DFT results

Compound  Space group  System  Method  Result
AlRh  P3m1, #156  -  PBEsol  density of electronic states g(E) within roughly 0.2 eV on either side of the Fermi level 0.704 states/eV per atom; intraband plasma frequency ωp (isotropic average) 5.942 eV; free-carrier plasma energy in the ab plane 6.793 eV; Drude plasma energy ħω_p along the c axis 3.692 eV; direction-averaged ρλ 7.756 10⁻¹⁶ Ω m²; basal-plane resistivity scaling figure of merit (ρ0λ) 5.913 10⁻¹⁶ Ω m²
B1 zirconium nitride  -  at 2.5 GPa  PBE  density of electronic states g(E) within roughly 0.2 eV on either side of the Fermi level 0.318 states/eV per atom; ⟨vF⟩ 10.64 10⁵ m/s